Hf2Ti3Co8Sn3 [Pm-3m], double counting: fixed, bands: r2scan, kelvin: 600 by r2SCAN+DMFT at 600 K with a fixed double counting → magnetic-ion contribution to the states at the poorer edge of the DMFT gap (0 if there is no gap or a wide band sets it) 0.00 %
ordered HfZrMn3In0.5Ga0.5 [R-3m] by r2SCAN+DMFT at 600 K with a fixed double counting → magnetic-ion contribution to the states at the poorer edge of the DMFT gap (0 if there is no gap or a wide band sets it) 0.00 %
GdCo [I41/amd], double counting: fixed, kelvin: 600 by r2SCAN+DMFT at 600 K with a fixed double counting → magnetic-ion contribution to the states at the poorer edge of the DMFT gap (0 if there is no gap or a wide band sets it) 0.00 %
Mn4B3N [P-6m2], double counting: fixed, bands: pbesol, kelvin: 600 by PBEsol+DMFT at 600 K with a fixed double counting → magnetic-ion contribution to the states at the poorer edge of the DMFT gap (0 if there is no gap or a wide band sets it) 0.00 %